- CdCl2-type CoCl2 (R-3m), sheet, 3 layers: rev-vdW-DF2 cleaving energy 0.24 J/m²
- SnHfO4 (No. 65), neutral Va_Sn, 24-atom cell, from the pure elements: PET-OMat-S (machine-learned potential) defect formation energy 11.45 eV
- NbS2Cl2 (C2/m), sheet, 2 layers: rev-vdW-DF2 valence band maximum below the vacuum level 5.75 eV
- (10-10) TaHfC2 surface (No. 166), 5.6 Å film: GGA-PBE E_vac − E_F 4.19 eV
- (10-11) CoRh surface (No. 166), 4.5 Å film: r²SCAN calculated E_g 0.00 eV
- (001) rock-salt strontium oxide surface (No. 225), 15.6 Å film: GGA-PBEsol (remark: doubtful: it includes the strain energy of another functional's geometry) surface energy γ 0.61 J/m²
- (11-20) MoCrCN surface (No. 187), 4.2 Å film: r²SCAN (remark: doubtful) DOS near E_F (about ±0.2 eV) 0.746 states/eV per atom
- TiAsCl (No. 156), neutral Va_Ti, under +1% of biaxial strain in the (0001) plane, 27-atom cell, from the pure elements: SevenNet-l3i5 (machine-learned potential) (remark: doubtful: it includes the strain energy of another functional's geometry) defect formation energy 2.25 eV
- Li4Ag3NaSe4 (No. 215): PET-OMat-S (machine-learned potential) incompressibility 40 GPa
- (010) NiPdGe2 surface (No. 11), 7.1 Å film: GGA-PBE surface energy γ 1.21 J/m²
- Zn2STe (P3m1), (11-20) surface, 4.0 Å film: r2SCAN+D3(BJ) valence band maximum below the vacuum level 6.10 eV
- Ti2Te2P, sheet: GGA-PBE DOS near E_F (about ±0.4 eV) 0.467 states/eV per atom
- SnPBr (No. 8): rev-vdW-DF2 conduction-band effective mass 0.31 m0
- ScGa2InN4 (No. 156): LDA (remark: doubtful: it includes the strain energy of another functional's geometry) formation energy -1.03 eV per atom
- lead selenide (No. 63), two-dimensional structure, 1 layer: LDA conduction band minimum below the vacuum level 3.60 eV [experiment: PbSe (Fm-3m): electron affinity = 4.2 eV]
- W2S3Se (No. 6): PBE+D3(BJ) a 5.517 Å, unit cell dimension b 3.188 Å, length of lattice vector c 6.402 Å, density 8.352 g cm⁻³, average nearest-neighbor distance 2.428 Å, β angle of the conventional unit cell 106.6 degrees